Calculated properties

ordered Al$_{0.5}$Ga$_{0.5}$As (space group Pmn2$_1$)
functional: GW (G0W0@PBE)
theoretical smallest direct gap: 1.673 eV

CSi$_{11}$ (space group R3)
functional: PBE0
theoretical smallest direct gap: 2.049 eV

barium strontium titanium oxide (Ba$_2$SrTi$_3$O$_9$) (space group Pm), +2.4% biaxial strain in the (001) plane, other dimensions held
functional: DFT-r2SCAN
theoretical smallest direct gap: 2.908 eV

3C-SiC
functional: WC
theoretical smallest direct gap: 4.543 eV
observed: smallest direct gap 5.8 eV (3C, X5v-X1c critical point transition, assigned with band calculation, reflectivity)